* ZrO (space group C2/m): r2SCAN bulk modulus K 176 GPa
* AcAlS3 (space group Pnma): r2SCAN density 5.45 g cm⁻³, formation energy with respect to competing phases 52 meV/atom, cohesive energy per atom 5.08 eV atom⁻¹
* Hf<sub>6</sub>O (space group R-3), (11-26)-oriented surface: r2SCAN γ<sub>surf</sub> 2.14 J m-2
* Cu<sub>3</sub>TaTe<sub>4</sub> (space group P-43m): r2SCAN+rVV10 ΔE<sub>f</sub> -0.29 eV atom⁻¹
* Sc<sub>12</sub>Hf<sub>4</sub>N<sub>15</sub> (space group Im-3m): r2SCAN rigidity modulus 170 GPa, elastic modulus 406 GPa
* Tc<sub>3</sub>N (space group P-3m1), (0001)-oriented surface: r2SCAN γ<sub>surf</sub> 1.79 J m-2
* BaAg<sub>7</sub>Al (space group Imm2), (0 1 1)-oriented surface: r2SCAN γ<sub>surf</sub> 0.77 J m-2
* GaAl3As4 (space group P-43m): r2SCAN+rVV10 rigidity modulus 45 GPa, elastic modulus 113 GPa
* Au<sub>4</sub>Ge<sub>3</sub> (space group I-43d): PBEsol ΔE<sub>f</sub> 0.06 eV atom⁻¹
* Ti<sub>2</sub>O<sub>3</sub> (space group C2/c): r2SCAN+U with independent particles and r2SCAN+U's gap, where absorption reaches 1 per μm (remark: by direct transitions alone, 0.10 eV above the indirect gap) photon energy at α = 1 × 10⁴ cm⁻¹ 0.96 eV
* tetragonal Na3PS4 (space group P-421c): r2SCAN+rVV10 density 2.28 g cm⁻³, formation energy with respect to competing phases -51 meV/atom, cohesive energy per atom 3.47 eV atom⁻¹ [experimental value: Na3PS4 (cubic, I-43m): density 2.2 g/cm³ (approximate value)]
* chalcopyrite CdSiSb<sub>2</sub>, temperature: 300: r2SCAN maximum directional lattice thermal conductivity at 300 K from the Boltzmann transport equation with r2SCAN 6.31 W m-1 K-1, isotopically pure average lattice thermal conductivity at 300 K (r2SCAN, BTE) 6.23 W m-1 K-1, four-phonon (4ph) share of scattering among the phonons responsible for heat transport at 300 K from the Peierls–Boltzmann equation in r2SCAN 18.4 %, Λ at κ<sub>cum</sub>/κ<sub>L</sub> = 0.5 (r2SCAN phonon BTE, 300 K) 187.1 nm, r2SCAN phonon thermal conductivity in the a direction at 300 K from Boltzmann transport theory 6.31 W m-1 K-1, lattice thermal conductivity along the b axis at 300 K (BTE, r2SCAN) 6.31 W m-1 K-1